DFT results

Q: What does r2SCAN+D3(BJ) give for NbW$_{3}$S$_{7}$Se (P3m1)?
A: The volume is 19 Å³ per atom.

Q: What does PET-MAD-S 1.6 (machine-learned potential) give for PbMgSSe (P3m1)?
A: The lowest optical phonon at the zone centre (negative if imaginary) is 15.30 cm⁻¹.